CuScBaSe3(010) surface (No. 11), slab thickness = 6.0 Å; PET-MAD-S 1.6 (machine-learned potential); surface energy 0.72 J/m²
Y2SSe2(010) surface (No. 71), slab thickness = 11.2 Å; mBEEF; ionization energy 5.98 eV
YFeCrSi2 (I-4m2), (100) surface, 7.7 Å film; DFT-LDA (remark: doubtful: it includes the strain energy of another functional's geometry); surface energy 2.40 J/m²
LaRu2Si2N (I4/mmm), Ge substituting for Si, 25% Ge; optB86b-vdW; density of electronic states g(E) within roughly 0.4 eV on either side of the Fermi level 0.405 states/eV per atom
AlZnCa6 (No. 12), neutral Ca-on-Zn antisite defect, 32-atom supercell, elemental reference states; DFT (PBEsol); ΔEf 0.59 eV
GaIn4As3Sb2 (No. 8), neutral As interstitial, 30-atom supercell, elemental reference states; DFT-LDA (remark: doubtful: it includes the strain energy of another functional's geometry); ΔEf 2.19 eV
Zn2MgO3(010) surface (No. 31), slab thickness = 9.6 Å; DFT (r2SCAN); ionization energy 5.19 eV
Al2Ag3La (No. 191), Au-on-Ag substitution, with 16.7% gold; HSE12s; density of electronic states g(E) within roughly 0.4 eV on either side of the Fermi level 0.454 states/eV per atom
Cd3MgTe2Se2 (No. 35); SCAN; CBM effective mass 0.12 m0
Hf3IrAu2Al3 (P-62m), (10-10) surface, 11.6 Å film; hybrid DFT (HSE06); workfunction 3.67 eV
WMo4S4Se6 (Cm), sheet, 1 layer; DFT-LDA (remark: doubtful); hole eff. mass (directional harmonic avg.) 0.572 m0
In3CuSr (No. 107), Fe-on-Cu substitution, substitution level 1/5; DFT (r2SCAN); density of electronic states g(E) within roughly 0.4 eV on either side of the Fermi level 0.391 states/eV per atom; spin polarization P close to the Fermi level -6.17 %; maximum spin magnetic moment on a single atom 3.032 μB
Pt3Zr2Se10 (No. 164), neutral Pt-site vacancy (site 2 of 2), simulation box of 45 atoms; r2SCAN+D3(BJ); density of electronic states g(E) within roughly 0.4 eV on either side of the Fermi level 0.185 states/eV per atom
BaHBr2 (No. 10), neutral O at an interstitial site, simulation box of 32 atoms; DFT (PBEsol); computed widest band gap in the vicinity of the Fermi level 4.594 eV; computed gap between the highest occupied and lowest unoccupied levels 4.594 eV
Sr2PtNiO6 (R-3); hybrid DFT (HSE06); computed widest band gap in the vicinity of the Fermi level 0.758 eV; computed gap between the highest occupied and lowest unoccupied levels 0.758 eV
Rh2WO6 (P42/mnm), (001) surface, 4.5 Å film; hybrid DFT (HSE06) (remark: doubtful: this k-mesh is coarse for a metal); ionization energy 5.67 eV
Ga4Se3S (No. 187), neutral Se-site vacancy (site 3 of 3), 48-atom supercell, elemental reference states; r2SCAN+D3(BJ); ΔEf 3.11 eV
ZnAuLaAs2(11-20) surface (No. 156), slab thickness = 8.6 Å; MACE-MPA-0 (machine-learned potential); surface energy 0.69 J/m²
wolframite-type magnesium tungstate (No. 13), Ni-on-Mg substitution, substitution level 1/8; vdW-DF2; net magnetic moment of the simulation cell (spin only) 2 μB; maximum spin magnetic moment on a single atom 1.567 μB
Cu2TiSb (No. 123), As-on-Sb substitution, substitution level 1/8; r2SCAN+D3(BJ); density of electronic states g(E) within roughly 0.4 eV on either side of the Fermi level 0.435 states/eV per atom
RhSrPF (No. 129), Ga-on-Rh substitution, substitution level 1/8; hybrid DFT (HSE06); density of electronic states g(E) within roughly 0.4 eV on either side of the Fermi level 0.251 states/eV per atom
TiSbSe4, 2D form; DFT (PBEsol); unit-cell parameter a 3.595 Å; lattice constant b 6.622 Å; thickness t measured between outermost atomic centres 3.155 Å
B2 cobalt aluminide, Mn-on-Al substitution, with 12.5% manganese; hybrid DFT (HSE06); density of electronic states g(E) within roughly 0.4 eV on either side of the Fermi level 0.333 states/eV per atom; spin polarization P close to the Fermi level 17.89 %; net magnetic moment of the simulation cell (spin only) 7.148 μB; maximum spin magnetic moment on a single atom 3.752 μB
HgCd3Mg2Te6 (No. 156), In-on-Hg substitution, substitution level 1/4; r2SCAN+rVV10 (remark: doubtful: the moment doesn't fit the electron count, so bands are partly filled on this k-mesh); computed widest band gap in the vicinity of the Fermi level 0.837 eV; computed gap between the highest occupied and lowest unoccupied levels 0.000 eV
GaAl5Sr4 (No. 38); PET-OMAD-S (machine-learned potential); isotropic shear modulus μ (Hill approximation) 21.81 GPa; VRH Young's modulus 53.46 GPa; maximum zone-centre phonon frequency ω_max of the modelled cell 324.0 cm-1; ν (Hill average) 0.226; longitudinal sound velocity vl (polycrystalline) 4.366 km s⁻¹; transverse acoustic velocity vT in polycrystalline form 2.599 km s⁻¹
rutile WO2 (P42/mnm), (101) surface, 4.7 Å film; hybrid DFT (HSE06); ionization energy 4.13 eV
InRh2Ba, film with its surfaces parallel to the (10-10) planes, around 12 Å in thickness, indices relative to the ordered structure's axes, outermost Rh exchanged for Cu; HSE12; density of electronic states g(E) within roughly 0.2 eV on either side of the Fermi level 0.602 states/eV per atom
Al3CuRu2(100) surface (No. 51), slab thickness = 10.4 Å; r2SCAN+SOC; surface energy 2.13 J/m²
IrNiO4 (P2/c); PET-OMat-S (machine-learned potential); isotropic shear modulus μ (Hill approximation) 75.80 GPa; VRH Young's modulus 194.1 GPa; ν (Hill average) 0.280; longitudinal sound velocity vl (polycrystalline) 5.525 km s⁻¹; transverse acoustic velocity vT in polycrystalline form 3.052 km s⁻¹; elastic Debye temperature θD 459.3 K
Cu5Ge (C2/m), (100) surface, 3.8 Å film; HSE12s; density of electronic states g(E) within roughly 0.2 eV on either side of the Fermi level 0.225 states/eV per atom
PdPtS4 (No. 14), neutral Pt-on-Pd antisite defect, simulation box of 24 atoms; hybrid DFT (HSE06); computed widest band gap in the vicinity of the Fermi level 1.298 eV; computed gap between the highest occupied and lowest unoccupied levels 1.298 eV
GaCuNiRh, film with its surfaces parallel to the (110) planes, film thickness ~8 Å; vdW-DF3-opt1 (remark: doubtful); density of electronic states g(E) within roughly 0.2 eV on either side of the Fermi level 0.745 states/eV per atom